Calculated properties

YHfIr2Al (space group I-4m2) by DFT-r2SCAN (remark: without LO-TO splitting) → highest-frequency Γ mode without LO–TO splitting 328 1/cm
Sn2SiGe3 (space group Imm2) by DFT (LDA) (remark: doubtful: it includes the strain energy of another functional's geometry) → formation energy 0.09 eV atom⁻¹